Computed values

| compound | case | functional | remark | Sn-Br distance at the transition state (a bond that the reaction forms) [Å] | Br-H distance at the transition state (a bond that the reaction breaks) [Å] | lower bound on the transition state's imaginary frequency [cm-1] |
|---|---|---|---|---|---|---|
| pristine rutile SnO₂(110) | etch step *SnBr + HBr(g) → *SnBr-Br + H (on 1 O) (HBr splitting its H-Br bond; once the site has reacted with 1 HBr), cell area 1.29 nm² | r2SCAN+rVV10 | sensitive to the slab's thickness; the saddle covers only a later part of the step | 2.86 | 1.55 | 336 |